Simulation summary

formula & space group & system & theory & result \\
\hline
trigonal ZnSbAs & P3m1 & biaxially strained by -4.5% in the (0001) plane & LAK & density of states within about 0.2 eV of the Fermi level 0.314 states/eV per atom; mean Fermi velocity 10.74 10⁵ m/s \\
orthorhombic AgCuNiSn & Pmmm & keeping the AgCuPdSn lattice & DFT (r2SCAN) & density of states within about 0.2 eV of the Fermi level 0.476 states/eV per atom; mean Fermi velocity 6.786 10⁵ m/s; largest spin moment on one atom 0.000 μB \\
monoclinic ordered Sn$_{0.5}$Si$_{0.5}$SSe & C2/m & - & DFT-LDA & density of states within about 0.2 eV of the Fermi level 0.085 states/eV per atom \\
cubic ScHfIrCo & F$\bar{4}$3m & - & DFT (PBEsol) & density of states within about 0.2 eV of the Fermi level 0.620 states/eV per atom; mean Fermi velocity 3.712 10⁵ m/s; spin polarisation near the Fermi level 4.30 %; shear modulus (Hill average) 67.41 GPa; Young's modulus (Hill average) 179.2 GPa; elastic constant C11 247.9 GPa \\